First-principles data

| Crystal | Symmetry | Functional | Result |
|---|---|---|---|
| monoclinic O5 Pu1 Sr2 | C2/c | r2SCAN+U | largest spin moment within a sphere 2.00 μB; best other order less best altermagnet -9.7 meV per magnetic atom |
| monoclinic Ca1 Fe1 Ge2 | P2$_{1}$/m | r2SCAN | largest spin moment within a sphere 2.36 μB |
| monoclinic Cs3 Sr2 Te6 U1 | C2/m | r2SCAN+rVV10 | largest spin moment within a sphere 1.70 μB |
| hexagonal Pt1 Sn1 U1 | P-62m | r2SCAN | largest spin moment within a sphere 2.52 μB |